DFT results

Formula	Space group	Functional	Result	experiment
CsNiIrF6 (cesium nickel iridium fluoride)	Imma	r2SCAN+U shifted to the HSE06 gap	refractive index in the long-wavelength limit 1.62; high-frequency dielectric constant 2.63; optical constant n at 589 nm 1.64; long-wavelength Δn 0.044; birefringence value (Δn) at λ = 589 nm 0.060; Abbe value 39	-
CaYP7O20	C2/c	r2SCAN shifted to the HSE06 gap	refractive index in the long-wavelength limit 1.52; high-frequency dielectric constant 2.31; optical constant n at 589 nm 1.53; long-wavelength Δn 0.005; birefringence value (Δn) at λ = 589 nm 0.006; Abbe value 78	-
K2La2USe6 (potassium lanthanum uranium selenide)	C2/m	r2SCAN+rVV10 shifted to the HSE06 gap	refractive index in the long-wavelength limit 2.13; high-frequency dielectric constant 4.54; optical constant n at 589 nm 2.22; long-wavelength Δn 0.171; birefringence value (Δn) at λ = 589 nm 0.209; photon energy at which the direct absorption coefficient reaches 1 μm⁻¹ 3.49 eV	-
CeSeF	P4/nmm	r2SCAN shifted to the HSE06 gap	refractive index in the long-wavelength limit 2.38; high-frequency dielectric constant 5.64; optical constant n at 589 nm 2.56; long-wavelength Δn 0.223; birefringence value (Δn) at λ = 589 nm 0.408; photon energy at which the direct absorption coefficient reaches 1 μm⁻¹ 1.91 eV	-
C10H12CdO8	C2/c	r2SCAN+rVV10 shifted to the HSE06 gap	refractive index in the long-wavelength limit 1.70; high-frequency dielectric constant 2.91; optical constant n at 589 nm 1.74; long-wavelength Δn 0.143; birefringence value (Δn) at λ = 589 nm 0.156; Abbe value 31	-
NaCa2LaO4 (sodium calcium lanthanum oxide)	P2/m	r2SCAN shifted to the HSE06 gap	refractive index in the long-wavelength limit 1.86; high-frequency dielectric constant 3.46; optical constant n at 589 nm 1.89; long-wavelength Δn 0.059; birefringence value (Δn) at λ = 589 nm 0.063; Abbe value 37	-
BiNi2BP2O10	P21/m	r2SCAN+U shifted to the HSE06 gap	refractive index in the long-wavelength limit 1.84; high-frequency dielectric constant 3.38; optical constant n at 589 nm 1.86; long-wavelength Δn 0.020; birefringence value (Δn) at λ = 589 nm 0.023; Abbe value 50	-
sodium stannate trihydrate	R-3	r2SCAN+rVV10 shifted to the HSE06 gap	refractive index in the long-wavelength limit 1.58; high-frequency dielectric constant 2.49; optical constant n at 589 nm 1.59; long-wavelength Δn 0.005; birefringence value (Δn) at λ = 589 nm 0.011; Abbe value 55	refractive index = 1.582 (at 589 nm, greatest principal value)
kurnakovite (MgB3O3(OH)5·5H2O)	-	r2SCAN+rVV10 shifted to the HSE06 gap	refractive index in the long-wavelength limit 1.51; high-frequency dielectric constant 2.28; optical constant n at 589 nm 1.52; long-wavelength Δn 0.029; birefringence value (Δn) at λ = 589 nm 0.030; Abbe value 93	refractive index = 1.51 (kurnakovite, at 589 nm, single listed value), size of the birefringence = 0.03 (kurnakovite, single crystal, at 589 nm)
InVF3 (indium vanadium fluoride)	Pm-3m	r2SCAN+U shifted to the HSE06 gap	refractive index in the long-wavelength limit 1.91; high-frequency dielectric constant 3.63; optical constant n at 589 nm 1.97; photon energy at which the direct absorption coefficient reaches 1 μm⁻¹ 3.32 eV; theoretical blueshift of the absorption onset from the bandgap 1.04 eV; photon energy at which the direct absorption coefficient reaches 10 μm⁻¹ 4.41 eV	-
SrZrV2O8	C2/m	r2SCAN shifted to the HSE06 gap	refractive index in the long-wavelength limit 1.95; high-frequency dielectric constant 3.79; optical constant n at 589 nm 2.00; long-wavelength Δn 0.061; birefringence value (Δn) at λ = 589 nm 0.059; Abbe value 25	-
CsNaIrCl6 (cesium sodium iridium chloride)	P312	r2SCAN+rVV10 shifted to the HSE06 gap	refractive index in the long-wavelength limit 1.84; high-frequency dielectric constant 3.37; optical constant n at 589 nm 1.80; long-wavelength Δn 0.105; birefringence value (Δn) at λ = 589 nm 0.157; photon energy at which the direct absorption coefficient reaches 1 μm⁻¹ 1.48 eV	-
AgCu2InF8 (silver copper indium fluoride)	I-4	r2SCAN shifted to the HSE06 gap	refractive index in the long-wavelength limit 1.70; high-frequency dielectric constant 2.88; optical constant n at 589 nm 1.81; long-wavelength Δn 0.102; birefringence value (Δn) at λ = 589 nm 0.160; photon energy at which the direct absorption coefficient reaches 1 μm⁻¹ 2.70 eV	-
LiBa2AgH6 (lithium barium silver hydride)	Fm-3m	r2SCAN shifted to the HSE06 gap	refractive index in the long-wavelength limit 2.34; high-frequency dielectric constant 5.49; optical constant n at 589 nm 2.67; photon energy at which the direct absorption coefficient reaches 1 μm⁻¹ 2.10 eV; theoretical blueshift of the absorption onset from the bandgap 0.04 eV; photon energy at which the direct absorption coefficient reaches 10 μm⁻¹ 2.93 eV	-
Cs3Sr2CaF9 (cesium strontium calcium fluoride)	P-3m1	r2SCAN shifted to the HSE06 gap	refractive index in the long-wavelength limit 1.48; high-frequency dielectric constant 2.20; optical constant n at 589 nm 1.49; long-wavelength Δn 0.000; birefringence value (Δn) at λ = 589 nm 0.000; Abbe value 88	-
Cs3BiPa2O9 (cesium bismuth protactinium oxide)	P-3m1	r2SCAN shifted to the HSE06 gap+SOC	refractive index in the long-wavelength limit 2.22; high-frequency dielectric constant 4.94; optical constant n at 589 nm 2.39; long-wavelength Δn 0.008; birefringence value (Δn) at λ = 589 nm 0.011; photon energy at which the direct absorption coefficient reaches 1 μm⁻¹ 2.64 eV	-
CrGeTe3	R-3	r2SCAN+rVV10 shifted to the HSE06 gap	refractive index in the long-wavelength limit 3.53; high-frequency dielectric constant 12.5; optical constant n at 589 nm 4.17; long-wavelength Δn 0.531; birefringence value (Δn) at λ = 589 nm 0.844; photon energy at which the direct absorption coefficient reaches 1 μm⁻¹ 1.35 eV	-
Li2YbGeOS3	Cm	r2SCAN shifted to the HSE06 gap+SOC	refractive index in the long-wavelength limit 2.32; high-frequency dielectric constant 5.37; optical constant n at 589 nm 2.97; long-wavelength Δn 0.166; birefringence value (Δn) at λ = 589 nm 0.319; photon energy at which the direct absorption coefficient reaches 1 μm⁻¹ 2.07 eV	-
AgSeH	Aem2	r2SCAN+rVV10 shifted to the HSE06 gap	refractive index in the long-wavelength limit 2.39; high-frequency dielectric constant 5.73; optical constant n at 589 nm 2.62; long-wavelength Δn 0.027; birefringence value (Δn) at λ = 589 nm 0.141; photon energy at which the direct absorption coefficient reaches 1 μm⁻¹ 2.41 eV	-
tricobalt tellurate	C2/c	r2SCAN+U shifted to the HSE06 gap	refractive index in the long-wavelength limit 2.02; high-frequency dielectric constant 4.08; optical constant n at 589 nm 2.08; long-wavelength Δn 0.047; birefringence value (Δn) at λ = 589 nm 0.051; Abbe value 23	-
tin thiohypodiphosphate	R-3	r2SCAN+rVV10 shifted to the HSE06 gap	refractive index in the long-wavelength limit 2.82; high-frequency dielectric constant 7.94; optical constant n at 589 nm 3.17; long-wavelength Δn 0.442; birefringence value (Δn) at λ = 589 nm 0.623; photon energy at which the direct absorption coefficient reaches 1 μm⁻¹ 2.51 eV	Sn2P2S6 (Pc): refractive index = 2.8 (single crystal, at 1313 nm)
KNaCdO2 (potassium sodium cadmium oxide)	C2/m	r2SCAN shifted to the HSE06 gap	refractive index in the long-wavelength limit 1.84; high-frequency dielectric constant 3.40; optical constant n at 589 nm 2.00; long-wavelength Δn 0.141; birefringence value (Δn) at λ = 589 nm 0.283; photon energy at which the direct absorption coefficient reaches 1 μm⁻¹ 2.23 eV	-
Hg-1223 (Hg-1223)	-	r2SCAN shifted to the HSE06 gap	refractive index in the long-wavelength limit 2.41; high-frequency dielectric constant 5.82; optical constant n at 589 nm 3.04; long-wavelength Δn 0.410; birefringence value (Δn) at λ = 589 nm 1.137; photon energy at which the direct absorption coefficient reaches 1 μm⁻¹ 2.39 eV	-
CeDyS3	Pnma	r2SCAN shifted to the HSE06 gap	refractive index in the long-wavelength limit 2.60; high-frequency dielectric constant 6.78; optical constant n at 589 nm 2.65; long-wavelength Δn 0.128; birefringence value (Δn) at λ = 589 nm 0.052; photon energy at which the direct absorption coefficient reaches 1 μm⁻¹ 1.58 eV	-